BeZnSi₂SbP₃ in #1 / HSE06 hybrid DFT / harmonic mean of the directional hole effective masses 0.261 m₀ / energy relative to the composition-weighted average of BeZnSi₂P₄ and BeZnSi₂Sb₄ in their I-4 forms 48.98 meV atom⁻¹
half-Heusler ErPtBi / LDA+U+SOC / theoretical energy gap 0.0 eV
In₂Ga₂P₃Sb in #35 / r2SCAN meta-GGA / length of lattice vector a 8.209 Å / cell parameter along the b axis 8.276 Å / c-axis lattice parameter 5.885 Å / D_calc 4.849 g/cm3 / avg. NN distance rNN 2.476 Å / mean separation ⟨d⟩ between phosphorus and its 4 closest neighbors 2.496 Å
europium manganese phosphide EuMn₂P₂ in #164 / DFT (PBEsol) / magnetization M 2.1 μB per atom
copper zinc arsenide CuZnAs in #186, +2.4% (11-20) biaxial strain, out-of-plane dimension fixed / PET-MAD-S 1.6 (machine-learned potential) / lowest zone-center optical phonon frequency (negative if imaginary) 34.24 cm^-1
hafnium zirconium oxide Hf₅ZrO₆ in #174, [1-100]–[0001] shear strain: +1.5% / SevenNet-0 (machine-learned potential) / lowest zone-center optical phonon frequency (negative if imaginary) 81.87 cm^-1
antiperovskite Ca₃SnO, under biaxial strain of +1.5% in the (111) plane / r2SCAN meta-GGA / lowest zone-center optical phonon frequency (negative if imaginary) 95.09 cm^-1
strontium copper cobalt silicide Sr₂CuCoSi₂ in #115 / AM05 / density of electronic states g(E) within roughly 0.2 eV on either side of the Fermi level 0.708 states/eV per atom / spin polarization near EF -5.30 % / maximum atom-resolved spin moment 0.247 Bohr magnetons
magnesium aluminum germanide Mg₆AlGe in #123 / HSE06 hybrid DFT / heat of formation 0.0 eV per atom
Ti3Cu2 in I4/mmm / DFT (PBEsol) (remark: without LO-TO splitting) / highest Γ-point phonon frequency 298 cm^-1
K-Ca-Cd-Bi compound K₂CaCdBi₂ in #115, cell parameters taken from K₂CaCdSb₂ / HSEsol / theoretical smallest valence-to-conduction band gap at the same k-point 0.703 eV
Pt2Se3Te in P3m1, -2% uniaxial strain along [1-100] / r2SCAN+D3(BJ) / V/N 22 Å³ per atom